With LDA (VWN), we obtain for CsRbHCl (R3m) (remark: doubtful) a harmonic mean of the directional hole effective masses of 5.416 m0.
With SCAN+rVV10, we obtain for hexagonal Ca3BSbO3 (P63/mmc) a harmonic mean of the directional hole effective masses of 0.650 m0.
With r2SCAN+rVV10, we obtain for rhombohedral Sc4Ca3O9 (R-3) a harmonic mean of the directional hole effective masses of 1.171 m0.
Calculations on orthorhombic AlGaPSb (Pmc21) with TASK yield a harmonic mean of the directional hole effective masses of 0.286 m0.
Calculations on rhombohedral Tl2CaO2 (R-3m) with r2SCAN+D3(BJ) yield a harmonic mean of the directional hole effective masses of 0.718 m0.
With r²SCAN, we obtain for monoclinic Bi4InTl3Ba4 (Cm) a harmonic mean of the directional hole effective masses of 0.432 m0.
With LDA, we obtain for orthorhombic Cd4PbTe4Se (Imm2) a harmonic mean of the directional hole effective masses of 1.998 m0.
With TASK, we obtain for tetragonal HgMgS2 (P-4m2) a harmonic mean of the directional hole effective masses of 0.548 m0.